crystal, symmetry, system, theory, lattice thermal conductivity κ_L [W m-1 K-1], isotope-pure lattice thermal conductivity (LTC) [W m-1 K-1], lattice contribution to the thermal conductivity with 100 nm grains [W m-1 K-1], phonon thermal diffusivity [mm²/s], C_V [MJ/(m³ K)], C_v-weighted anharmonic phonon linewidth as % of frequency
tetragonal Hf2ZrNi4Bi4, "I-42m, #121", at 600 K, r2SCAN meta-GGA, 3.5, 3.5, 2.3, 1.8, 1.93, 1.5
hexagonal ordered In0.25Ga0.75Se, "P6_3mc, #186", at 300 K, r²SCAN+rVV10, 11, 12, 6.1, 7.3, 1.53, 0.77